Calculated properties

formula; space group; case; theory; remark; result
InGaZnO4 quenched into the amorphous state at 270 K ps⁻¹; -; "O atom (bonded to 2 Ga and 1 Zn; 2.97 Å from the defect) at an O vacancy holding two H (charge +2; as one H on metal and a hydroxyl; the missing O was bonded to 2 In and 2 Ga; nearest metals Ga at 1.8 Å, In at 2.0 Å, Ga at 2.4 Å, In at 2.6 Å and In at 3.7 Å)"; LAK on r2SCAN geometries; "such values missed their lab check; a learned potential made the glass"; quadrupole coupling C_Q of ¹⁷O 4.85 MHz
amorphous In-Ga-Zn oxide (In:Ga:Zn = 3:1:2); -; "In atom (bonded to 6 O; to 5 O without the defect; 3.35 Å from the defect) at an O vacancy (charge +2; the missing O was bonded to 2 In and 1 Zn; nearest metals Zn at 2.0 Å, In at 2.3 Å, In at 2.6 Å, Ga at 3.2 Å and Zn at 3.3 Å)"; LAK on r2SCAN geometries; "such values missed their lab check, which had only other elements; a learned potential made the glass"; quadrupole coupling C_Q of ¹¹⁵In 295 MHz
β-Si3N4(0001) termination carrying 6.0 NH2 + 6.0 NH per nm²; -; "I atom (bonded to Si; accepting an H bond from N) of intact adsorbed SiH2I2, 0.67 nm⁻² coverage"; r2SCAN ΔSCF on r2SCAN+rVV10 geometries; its lab check passed, but had no case like this; core-level I 3d5/2 binding energy (from the vacuum level of the adsorbate-free surface, calibrated to one measured line) 622.60 eV
HfZrO4; Pc; vacancy of Zr, polar orthorhombic phase, Hf and Zr in alternate (001) planes, charge -1, spin 1/2, about C1 symmetry, nucleus: O with 1 O at 1.32 Å, 1 Zr at 2.29 Å and 1 Hf at 2.38 Å, 1.32 Å from the atom with the most spin; HSE06 hybrid DFT; the state is in doubt; net p spin on the atom (in its PAW sphere) 0.274 electrons
clean monoclinic HfO2(-111); -; ordered monolayer of the thiol C11H24S (R-SH → RS* + H*, R = undecyl, H* on a surface anion), 2-molecule cell, 4.58 molecules/nm²; rev-vdW-DF2; "not checked against measurements; protons moved, so the layer isn't quite the equation's product"; "reaction energy per molecule (from the uncoated surface and the gas, negative if favourable) -1.99 eV; reaction energy per area (from the uncoated surface and the gas, negative if favourable) -9.1 eV/nm²"
hydroxylated monoclinic ZrO2(-111), with 4.5 bridging OH per nm²; -; "reaction O-H* + Ru(EtCp)2 → O-Ru(EtCp)* + EtCpH (Ru(EtCp)2 = bis(ethylcyclopentadienyl)ruthenium) at a full inhibitor layer of butanethiol (bound by BuSH + OH* → C4H9S* + H2O; 3.0 per nm²), less one molecule per cell,, 1.33 nm² cell, gas at 10 Pa"; transition-state theory on r2SCAN+rVV10; "not checked against measurements; from a constrained structure, not a true saddle; other bonds change too; with estimated vibrations"; log10 of the reverse rate constant in s⁻¹ (250 °C) 11.8
Si; -; phosphorus interstitial (P_{i}), μ_i = μ_i(pure element) for every species; rev-vdW-DF2 with HSE06 band edges; "a lower state may be missing; not checked against measurements"; "formation energy with Fermi level in mid gap 3.09 eV; most stable charge with Fermi level in mid gap 1 e"
α-cristobalite SiO2(101) with 4.9 single silanols per nm²; -; "Cl atom (in Cl2HHfSe; bonded to Hf; one of 2 alike) of the adsorbed product of the step O-HfCl3* + H2Se → O-HfCl2(SeH)* + HCl (earlier: HfCl4 binds at O-H and loses Cl as HCl), coverage 0.61 per nm²"; HSE06 ΔSCF on r2SCAN+rVV10 geometries; "not checked against measurements; the product may have lower forms"; core-level Cl 2p3/2 binding-energy shift (relative to Cl bonded to Hf in gaseous HfCl4) -1.51 eV
Sc + Au system (two neutral atoms in free space); -; lowest state found, classical two-body scattering using the repulsive portion of V(R), COM collision energy; scalar-relativistic PBE0; not checked against measurements; "momentum-transfer cross section (at 100 eV) 4.34 Å²; momentum-transfer cross section (at 300 eV) 2.76 Å²; momentum-transfer cross section (at 1000 eV) 1.56 Å²; momentum-transfer cross section (at 3000 eV) 0.828 Å²"
gaseous ZrH2F2; -; name: difluorodihydridozirconium; ωB97X-D3(BJ); -; "Hirshfeld charge on the Zr atom 0.86 e; Hirshfeld charge on each H atom -0.18 e; Hirshfeld charge on each F atom -0.26 e"
threefold-coordinated Ga atom with one dangling bond and three N neighbours, near the interface between Al2SiO5 and GaN(0001); -; 0.9 Å into the GaN from interface 1, the Ga face, (0001), of GaN against Al2SiO5, total charge +1, reaction: Ga-H + H on an anion → bare Ga + H2; r2SCAN meta-GGA; "one path at one site in one model; not checked against measurements"; reverse barrier 0.16 eV
Ru (0001), bare; -; "reaction HfCp(NMe2)3 → C11H22HfN3* + H* (by C-H scission; HfCp(NMe2)3 = (cyclopentadienyl)tris(dimethylamido)hafnium) at a full inhibitor layer of butanal (bound by butanal → C4H7O* + ½ H2; 3.8 per nm²), less one molecule per cell,, A = 1.57 nm², P = 10 Pa"; transition-state theory on r2SCAN+rVV10; "not checked against measurements; with estimated vibrations"; "Arrhenius activation energy of the reaction from the adsorbed state (250 °C) 0.22 eV; log10 of the prefactor of the reaction from the adsorbed state in s⁻¹ (250 °C) 8.4; log10 of the rate constant of the reaction from the adsorbed state in s⁻¹ (250 °C) 6.2; log10 of the reverse rate constant in s⁻¹ (250 °C) 7.3; log10 of the reaction probability per collision (250 °C) -4.7"
Mg-Ti co-doped wurtzite AlN with 8.33% Mg and 8.33% Ti on the cation sites; -; zero pressure, single Al40Mg4Ti4N48 SQS realization, lowest switching path found with all atoms free to move independently, 48 f.u.; HSE06 on r2SCAN+rVV10 geometries; -; computed band gap (at the transition state) 3.20 eV
Si cluster model SiH2(OH)-SiH3 undergoing Si-Si oxidation by aqueous peroxyacetic acid; -; stepwise oxidative pathway, 1 M etchant, 3 added explicit waters; LC-ωPBE-D3(BJ)/SMD//B3LYP-D4; this method missed its lab check; "Gibbs energy of the reactant complex relative to the separated reactants (25 °C) 18.3 kJ/mol; Gibbs energy of the intermediate relative to the separated reactants (adduct, 25 °C) 82.0 kJ/mol; Gibbs energy of the second transition state relative to the separated reactants (Si-O forms, Si-Si breaks and O-O breaks, 25 °C) 101.8 kJ/mol; Gibbs energy of the product complex relative to the separated reactants (25 °C) -512.1 kJ/mol"
MoOCl4 on clean W(110); -; coverage 0.88 per nm², reacted: split into MoCl2 (on W), O (on W) and 2 × Cl (on W), 1 Mo-O and 2 Mo-Cl bonds opened; r2SCAN+rVV10; -; "shortest bond from adsorbate Mo to surface W 2.44 Å; shortest bond from adsorbate Cl to surface W 2.46 Å; shortest bond from adsorbate O to surface W 2.03 Å"
hydrolysis of the Sn–O bond in the SnO2 cluster model Sn(OH)3-OSn(OH)3 by H2O in aqueous solution; -; 1 further explicit water, in pure water, hydrolysis; LC-ωPBE-D3(BJ)/SMD//B3LYP-D4; "this method missed its lab check; the change with temperature is unreliable; the metal has fewer neighbors than in many solids, so may react far more easily than its film; the metal may hold too few waters; ωB97M-V's barriers on metals are below measured ones; forms with a further bridge, which can be much lower, were left out"; "log10 of the Eyring rate per bond in s⁻¹ (80 °C, in pure water) 8.0; log10 of the Eyring rate per bond in s⁻¹ (160 °C, in pure water) 8.9"
reaction C2* → 2 C* on Si-terminated TiSi(210) (axes b < c < a); -; -; r2SCAN+rVV10//rev-vdW-DF2; "the same calculation in rev-vdW-DF2 missed its lab check; the surface itself rearranges; only an estimate, as no saddle converged"; activation barrier from the adsorbed reactant 1.76 eV
the reaction CH2CCH* + O* → CH2CC* + OH* on Mo(111); -; -; r2SCAN+rVV10//rev-vdW-DF2; the same calculation in rev-vdW-DF2 missed its lab check; activation barrier from the separately adsorbed reactants 1.36 eV
a free-standing (100) film of 6 cation layers cut from polar orthorhombic (Pca21) Hf0.5Zr0.5O2; -; polar axis c, Hf and Zr in alternate planes, 1×2 cell, bare, doped with 1 Ti for Hf per 51 Å² cell, dopants in the second cation layer at the face with the lower vacuum level before doping; r2SCAN+rVV10; not checked against measurements; "solution energy (taking up rutile TiO2 and giving off monoclinic HfO2) -0.003 eV per Ti; change on doping in the vacuum-level step (face with the higher vacuum level before doping minus face with the lower vacuum level before doping) -0.04 eV"
lanthanum ruthenium silicide LaRu3Si2; P6/mmm; r2SCAN lattice parameters and atomic positions; LAK + Boltzmann transport with a constant relaxation time; "the same calculation in r2SCAN missed its lab check on Hall coefficients for a constant mean free path; the mean Hall coefficient's sign depends on the scattering that is assumed; so anisotropic that a polycrystal's value can lie far from the mean"; "ordinary weak-field Hall coefficient at 295 K (negative if electron-like) (field along a) 7.12 ×10⁻¹⁰ m³/C; ordinary weak-field Hall coefficient at 295 K (negative if electron-like) (field along c) -22.5 ×10⁻¹⁰ m³/C; ordinary weak-field Hall coefficient at 295 K (negative if electron-like) (averaged over directions) -2.74 ×10⁻¹⁰ m³/C"
gaseous GaMe2(NHMe); -; name: dimethyl(methylamido)gallium; binary-encounter-Bethe (BEB) theory on Hartree-Fock orbitals with an ωB97M-V threshold; not checked against measurements; "total electron-impact ionization cross section at 10 eV 0.267 Å²; total electron-impact ionization cross section at 12 eV 0.801 Å²; total electron-impact ionization cross section at 15 eV 1.96 Å²; total electron-impact ionization cross section at 20 eV 5.18 Å²; total electron-impact ionization cross section at 30 eV 9.66 Å²; total electron-impact ionization cross section at 50 eV 13.4 Å²"
adsorbate-free α-Al2O3(0001); -; ordered monolayer of the carboxylic acid C12H24O3 (R-COOH → RCOO* + H*, R = 11-hydroxyundecyl, H* on a surface anion), 1-molecule cell, 5.11 molecules/nm²; rev-vdW-DF2; not checked against measurements; "reaction energy per molecule (from the uncoated surface and the gas, negative if favourable) -3.03 eV; reaction energy per area (from the uncoated surface and the gas, negative if favourable) -15.5 eV/nm²"
non-crystalline In–Ga–Zn oxide with [In]:[Ga]:[Zn] = 1:3:2; -; "O atom (bonded to 3 In and 1 Zn; 3.17 Å from the defect) at an O vacancy holding one H (charge +1; as H on metal; the missing O was bonded to 1 In and 2 Ga; nearest metals Ga at 1.9 Å, Ga at 1.9 Å, In at 2.7 Å, Zn at 3.4 Å and In at 3.5 Å)"; HSE06 on r2SCAN geometries; "such values missed their lab check; a learned potential made the glass"; quadrupole coupling C_Q of ¹⁷O -3.07 MHz
zircon-type HfSiO4; -; hydrogen–nitrogen complex (H_{i}–N_{O}), charge +1, spin 1/2, about C1 symmetry, nucleus: O with 1 Si at 1.64 Å and 2 Hf at 2.12 to 2.31 Å, 2.77 Å from the atom with the most spin; HSE06 hybrid DFT; "this charge is never the stable one; the sign means little, as η is near 1"; "quadrupole coupling eQVzz/h of ¹⁷O -2.97 MHz; field-gradient asymmetry η 0.96"
bilayer of α-In2Se3-type Ga2Se3 (fourfold side down) midway between AbBcA BcCaB and AbBcA CaAbC stacking; -; stacking notation starts at the bottom, capitals mark anions; DFT-LDA; "not checked against measurements; rough, as the gap is nearly or fully closed"; "energy relative to AbBcA BcCaB stacking 21.74 meV per unit cell; interlayer spacing between the facing atomic planes 3.179 Å; electrostatic potential step (vacuum above minus below) -2143.2 mV"
HfCl4 adsorbed on bare C54-TiSi2(001); -; coverage 0.64 per nm², intact; optB88-vdW; "not checked against measurements; partly dissociated, with a bond stretched by over 18%; the thin slab distorts; the surface is metastable, as it has a lower form"; adsorption energy (negative if bound) -3.37 eV
scandium-doped HfO2, monoclinic P21/c polymorph, 18.8% cation-site substitution, 4.69% of O sites vacant as compensation; -; zero stress, one Hf26Sc6O61 special quasirandom structure (SQS); GGA-PBEsol; not checked against measurements; computed band gap (counting any defect levels) 3.88 eV
ferroelectric o-phase (Pca21) Hf0.5Zr0.5O2 (001) layer between two grounded Ta-terminated TaN (111) contacts; -; 4 cation planes thick, ordered alloy, rock-salt TaN strained to fit the film, abrupt single-domain model, polarization counted from cubic fluorite, at the interface that the polarization points toward; r2SCAN+rVV10; "not checked against measurements; an electrode reconstructed"; "areal density of contacts from the film's Hf to the electrode's Ta 15.1 per nm²; shortest length of contacts from the film's Hf to the electrode's Ta 2.89 Å; mean length of contacts from the film's Hf to the electrode's Ta 3.33 Å"
gas-phase dissociation Ir(hfac)(CO) → Ir(CO) + hfac; -; hfac: hexafluoroacetylacetonato; ωB97M-V//ωB97X-D3(BJ); not checked against measurements; bond dissociation energy at 0 K 3.67 eV
diffusion of subsurface H toward the Ir(100) surface; -; 1.7 H nm⁻², initial state: lowest-energy site 2.15–4.3 Å deep, final state: lowest-energy site ≤ 2.15 Å deep; BEEF-vdW on rescaled rev-vdW-DF2 geometries; the real surface reconstructs, unlike this one; overall barrier (without zero-point energy) 0.40 eV
non-crystalline In–Ga–Zn oxide with [In]:[Ga]:[Zn] = 3:1:1; -; "O atom (bonded to 2 In, 1 Ga and 1 Zn; 3.97 Å from the defect) at an O vacancy (charge 0; the missing O was bonded to 1 In and 2 Ga; nearest metals Ga at 1.6 Å, In at 1.7 Å, Ga at 2.4 Å, Zn at 2.6 Å and In at 3.4 Å)"; r2SCAN meta-GGA; "such values missed their lab check; a learned potential made the glass; the sign means little, as η is near 1"; "quadrupole coupling C_Q of ¹⁷O -3.31 MHz; field-gradient asymmetry η 0.94"
HfO2:Bi (Pca2₁, 6.25% cation-site substitution, 1.56% of O sites vacant for charge balance); -; zero external stress, one special quasi-random Hf30Bi2O63 cell, domain-wall-free switching with interchange of the spacer and polar layers; r2SCAN+rVV10; "this method missed its lab check; real films switch at far lower fields"; "intrinsic coercive field from the path's steepest slope (forward) 14.4 MV/cm; intrinsic coercive field from the path's steepest slope (backward) 11.4 MV/cm"